Simulation summary

r2SCAN+rVV10 predicts that the reaction Si-C + HCl → Si-Cl + H-C of one molecule with one Si-C bond in amorphous organosilicate dielectric (SiCOH) with a CH2 bridge fraction of 0.25 (model composition Si32C16O48H32) (once the molecule has reacted with one 1.84 Å bond taken as typical, where the attacked silicon was bonded to 3 O and 1 C and the departing carbon to 2 H and 2 Si, making angles of 105°, 106° and 132° with the bond) (remark: the glass is a bond-switching model) has a Bader charge on the attacked Si atom of 3.20 e, a q_Bader(leaving C) of -0.72 e, a net Bader charge on the reacting molecule's Cl of -0.77 e and a q_Bader(transferred H) of 0.01 e.